DFT results

1. Ba<sub>4</sub>SbTe<sub>2</sub>Cl (I4/mmm): hybrid DFT (HSE06) computed direct band gap 1.240 eV
2. TiSn<sub>2</sub>O<sub>6</sub> (P-31c): DFT (r2SCAN) ΔH<sub>f</sub> -2.3 eV/atom
3. TiTa<sub>3</sub>B<sub>4</sub> (Pmm2), -2.4% strain applied along the [001] axis: DFT-PBEsol atomic volume 11 Å³/atom
4. Ba<sub>2</sub>TlNbO<sub>6</sub> (R-3), ε = +1.6% along [0001], all other strain components zero: hybrid DFT (HSE06) computed direct band gap 3.800 eV, strain energy E<sub>s</sub> 2.578 meV per atom, uniaxial normal stress (compression negative) 3.431 GPa